Calculated properties

rigid-ion Morse (force field) run on MgZnO2 in P3m1, -1% biaxial strain in the (10-10) plane finished: strain-induced change in total energy = 0.958 meV/atom, average in-plane stress (σxx + σyy)/2 (tensile > 0) = -1.294 GPa
DFT-LDA run on hexagonal WS2 in P63/mmc, +1.5% uniaxial strain parallel to [1-100] finished: strain-induced change in total energy = 2.916 meV/atom, σ (uniaxial, tension positive) = 3.669 GPa
rigid-ion Morse (force field) run on Ba2ZrTiO6 in P4/mmm, -1% uniaxial strain along [110] finished: strain-induced change in total energy = 1.082 meV/atom, σ (uniaxial, tension positive) = -2.512 GPa
rev-vdW-DF2 run on orthorhombic SnGeSSe in Pmc21, +1.5% uniaxial strain parallel to [001] finished: strain-induced change in total energy = 0.833 meV/atom, σ (uniaxial, tension positive) = 0.805 GPa
PET-OMat-S+D3(BJ) (machine-learned potential) run on monoclinic YSc2Ga3N6 in C2, biaxial ε∥ = +0.5%, (010) plane finished: strain-induced change in total energy = 0.692 meV/atom, average in-plane stress (σxx + σyy)/2 (tensile > 0) = 2.006 GPa
PET-OMat-S (machine-learned potential) run on Pt2NCl in P-4m2, +1.6% biaxial strain in the (001) plane finished: strain-induced change in total energy = 3.079 meV/atom, average in-plane stress (σxx + σyy)/2 (tensile > 0) = 1.886 GPa
PET-OMat-S (machine-learned potential) run on Ti5TaAl2C4 in P3m1, -1.2% biaxial strain in the (0001) plane finished: strain-induced change in total energy = 4.395 meV/atom, average in-plane stress (σxx + σyy)/2 (tensile > 0) = -4.669 GPa
Tersoff (force field) run on rhombohedral ordered Ge0.9Si0.1 in R3m, biaxial ε∥ = -3.6%, (0001) plane finished: strain-induced change in total energy = 36.24 meV/atom, average in-plane stress (σxx + σyy)/2 (tensile > 0) = -7.563 GPa
r2SCAN meta-GGA run on ordered GaTe0.5Se0.5, 2D slab, uniaxially strained in-plane by +1%, normal to a shortest lattice vector finished: strain-induced change in total energy = 0.623 meV/atom, uniaxial stress as force per unit width (positive for tension) = 0.680 N/m
DFT (PBE) run on orthorhombic Sr2PdO3 in Immm, biaxial ε∥ = +3.6%, (001) plane finished: strain-induced change in total energy = 22.75 meV/atom, average in-plane stress (σxx + σyy)/2 (tensile > 0) = 6.139 GPa
PET-OMAD-S (machine-learned potential) run on TiO2 in Fd-3m, +0.75% biaxial strain in the (001) plane finished: strain-induced change in total energy = 0.517 meV/atom, average in-plane stress (σxx + σyy)/2 (tensile > 0) = 0.453 GPa
PET-OMAD-S (machine-learned potential) run on monoclinic ordered Ge0.5Si4.5C in Cm, biaxial ε∥ = +1.5%, (010) plane finished: strain-induced change in total energy = 5.705 meV/atom, average in-plane stress (σxx + σyy)/2 (tensile > 0) = 3.537 GPa
SevenNet-0 (machine-learned potential) run on rhombohedral Sc2BiAlO6 in R3, +2% strain along [0001], no Poisson relaxation finished: strain-induced change in total energy = 3.020 meV/atom, σ (uniaxial, tension positive) = 3.924 GPa
DFT-LDA run on MoSe2, sheet, -1% biaxial strain in its plane finished: strain-induced change in total energy = 3.011 meV/atom, mean normal membrane stress (tension positive) = -1.564 N/m
MACE-MPA-0 (machine-learned potential) run on L12 Fe3Pt, biaxial ε∥ = -1.2%, (001) plane finished: strain-induced change in total energy = 1.260 meV/atom, average in-plane stress (σxx + σyy)/2 (tensile > 0) = -1.438 GPa
r2SCAN meta-GGA run on CdTeMoO6, 2D slab, uniaxially strained in-plane by -1.5%, normal to a shortest lattice vector finished: strain-induced change in total energy = 0.093 meV/atom, uniaxial stress as force per unit width (positive for tension) = -0.339 N/m
PET-OMat-S (machine-learned potential) run on rhombohedral MgCoTi2O6 in R3, +1.2% uniaxial strain parallel to [1-100] finished: strain-induced change in total energy = 1.008 meV/atom, σ (uniaxial, tension positive) = 2.562 GPa
MACE-MPA-0 (machine-learned potential) run on tetragonal ordered Ta0.5Nb0.5Co3 in P4/mmm, +2% uniaxial strain parallel to [100] finished: strain-induced change in total energy = 3.177 meV/atom, σ (uniaxial, tension positive) = 4.195 GPa
PET-OMAD-S+D3(BJ) (machine-learned potential) run on tetragonal Ba3TiO5 in I4/mcm, biaxial ε∥ = +0.5%, (110) plane finished: strain-induced change in total energy = 0.374 meV/atom, average in-plane stress (σxx + σyy)/2 (tensile > 0) = 0.692 GPa
PBE+D3(BJ) run on W2Mo2SSe7 in P3m1, -2.4% biaxial strain in the (0001) plane, other dimensions held finished: strain-induced change in total energy = 18.11 meV/atom, average in-plane stress (σxx + σyy)/2 (tensile > 0) = -6.388 GPa
PET-MAD-S 1.6 (machine-learned potential) run on monoclinic ordered Zr0.25Ti0.75Si in Pm, biaxial ε∥ = +2.4%, (100) plane finished: strain-induced change in total energy = 15.73 meV/atom, average in-plane stress (σxx + σyy)/2 (tensile > 0) = 6.467 GPa
SevenNet-0 (machine-learned potential) run on rhombohedral Ru3Co2Ga5 in R-3m, biaxial ε∥ = +3%, (0001) plane finished: strain-induced change in total energy = 18.80 meV/atom, average in-plane stress (σxx + σyy)/2 (tensile > 0) = 7.249 GPa
bond-order (force field) run on rhombohedral ordered Cd0.5Zn0.5Te in R3m, biaxial ε∥ = -3%, (0001) plane finished: strain-induced change in total energy = 11.97 meV/atom, average in-plane stress (σxx + σyy)/2 (tensile > 0) = -2.243 GPa
SCAN run on rhombohedral Al4C3, biaxial ε∥ = -1.5%, (0001) plane finished: strain-induced change in total energy = 7.833 meV/atom, average in-plane stress (σxx + σyy)/2 (tensile > 0) = -7.364 GPa
PET-OMAD-S (machine-learned potential) run on Pt2InP in Pmn21, -1% uniaxial strain along [001] finished: strain-induced change in total energy = 0.616 meV/atom, σ (uniaxial, tension positive) = -1.173 GPa
DFT (PBEsol) run on rhombohedral HfSi2N4 in R3m, biaxial ε∥ = -1%, (11-20) plane finished: strain-induced change in total energy = 1.889 meV/atom, average in-plane stress (σxx + σyy)/2 (tensile > 0) = -2.898 GPa
DFT (PBE) run on tetragonal Zn3SiO5 in P4/nmm, biaxial ε∥ = +1%, (001) plane finished: strain-induced change in total energy = 1.144 meV/atom, average in-plane stress (σxx + σyy)/2 (tensile > 0) = 1.853 GPa
DFT (PBEsol) run on tetragonal ThGeO4 in I41/amd, -1% uniaxial strain parallel to [100] finished: strain-induced change in total energy = 1.140 meV/atom, σ (uniaxial, tension positive) = -2.564 GPa
Tersoff (force field) run on monoclinic ordered Ge0.25Si0.75 in P2/m, biaxial ε∥ = +0.8%, (001) plane finished: strain-induced change in total energy = 1.539 meV/atom, average in-plane stress (σxx + σyy)/2 (tensile > 0) = 1.476 GPa
PBEsol+D3(BJ) run on rhombohedral Bi2Te2S in R-3m, biaxial ε∥ = +2.4%, (0001) plane finished: strain-induced change in total energy = 7.729 meV/atom, average in-plane stress (σxx + σyy)/2 (tensile > 0) = 1.710 GPa
rSCAN run on orthorhombic Pd3Ag3Sn2 in Pmm2, biaxial ε∥ = -2.4%, (100) plane (remark: doubtful) finished: strain-induced change in total energy = 11.08 meV/atom
r2SCAN meta-GGA run on monoclinic ordered Si1.5Ge0.5C in Cc, biaxial ε∥ = +2.4%, (001) plane finished: strain-induced change in total energy = 18.76 meV/atom, average in-plane stress (σxx + σyy)/2 (tensile > 0) = 9.077 GPa